Computed values

crystal & space group & case & method & result \\
\hline
CsB$_2$C$_6$ & Amm2, #38 & -1.6% uniaxial strain along [010] & PET-OMat-S (machine-learned potential) & strain-induced change in total energy 4.726 meV atom⁻¹; axial stress under uniaxial loading (tensile positive) -5.881 GPa \\
Ti$_3$N$_2$O$_3$ & Cm, #8 & -1% biaxial strain in the (010) plane & DFT-PBE & strain-induced change in total energy 2.252 meV atom⁻¹; avg. in-plane stress (+ = tension) -2.925 GPa \\
SnSi$_7$ & Pm, #6 & +1.5% biaxial strain in the (100) plane & DFT-r2SCAN & strain-induced change in total energy 6.338 meV atom⁻¹; avg. in-plane stress (+ = tension) 3.033 GPa \\
PtSSe & C2/m, #12 & +3% biaxial strain in the (010) plane & PBE+D3(BJ) & strain-induced change in total energy 12.95 meV atom⁻¹; avg. in-plane stress (+ = tension) 3.527 GPa \\